{"formula": "NiS (nickel(II) sulfide)", "sg": "Fm3̄m", "case": "(001) surface plane, 18.6 Å thick", "xc": "DFT (LDA)", "density of states within about 0.2 eV of the Fermi level [states/eV per atom]": 0.764}
{"formula": "GaN (gallium nitride)", "case": "film, in (001) orientation,, approximately 8 Å thick, with Ti on the outermost Ga sites", "xc": "DFT (r2SCAN)", "density of states within about 0.2 eV of the Fermi level [states/eV per atom]": 0.402}
{"formula": "RbFe2As2", "sg": "I4/mmm", "xc": "DFT (PBEsol)", "density of states within about 0.2 eV of the Fermi level [states/eV per atom]": 0.811, "spin polarisation near the Fermi level [%]": -63.92, "largest spin moment on one atom [μB]": 0.905}
{"formula": "CuAl₃(101̄0)", "sg": "P3̄m1", "case": "7.2 Å thick", "xc": "DFT (PBE)", "density of states within about 0.2 eV of the Fermi level [states/eV per atom]": 0.319}
{"formula": "Ta₄InTe₄Se₄(001)", "sg": "F4̄3m", "case": "5.5 Å thick", "xc": "DFT (r2SCAN)", "density of states within about 0.2 eV of the Fermi level [states/eV per atom]": 0.793}
{"formula": "ZnAl₂(101̄0)", "sg": "P3̄m1", "case": "12.1 Å thick", "xc": "PW91", "density of states within about 0.2 eV of the Fermi level [states/eV per atom]": 0.350}
{"formula": "NbMo2", "case": "(10-10) film, about 12 Å thick ({211} on the underlying cubic axes), with Re for the outermost Mo", "xc": "DFT (LDA)", "remark": "doubtful", "density of states within about 0.2 eV of the Fermi level [states/eV per atom]": 0.798}
{"formula": "PdAl", "case": "(110) film, about 9 Å thick, with Ca for the outermost Al", "xc": "DFT (PBEsol)", "density of states within about 0.2 eV of the Fermi level [states/eV per atom]": 0.449}
{"formula": "Ca₂Au₂Pb", "sg": "P4/mbm", "xc": "DFT (LDA)", "density of states within about 0.2 eV of the Fermi level [states/eV per atom]": 0.396}
{"formula": "IrAl₃(112̄0)", "sg": "R3̄m", "case": "7.2 Å thick", "xc": "DFT (PBEsol)", "density of states within about 0.2 eV of the Fermi level [states/eV per atom]": 0.542}
{"formula": "SrRu₂As₂(100)", "sg": "I4/mmm", "case": "4.2 Å thick", "xc": "DFT (PBEsol)", "remark": "doubtful", "density of states within about 0.2 eV of the Fermi level [states/eV per atom]": 0.727}
{"formula": "TiSnSe₄", "sg": "C2/m", "case": "isolated sheet, number of layers: 1", "xc": "PBE+D3(BJ)", "density of states within about 0.2 eV of the Fermi level [states/eV per atom]": 0.206}